CuBS2 [I-42d], temperature: 300, bands: hse06, doping: 19 by r2SCAN's bands fitted to HSE06's (with spin-orbit coupling) => bandgap of the input band structure (HSE06 with spin-orbit coupling, negative if the bands overlap) 2.74 eV